DFT results

compound; symmetry; functional; remark; ΔE_mix vs. Pnma CoNiSi and Pnma RuNiSi [meV/atom]
CoRuNi2Si2; Pmn2_1, No. 31; vdW-DF-C09; doubtful; 27.46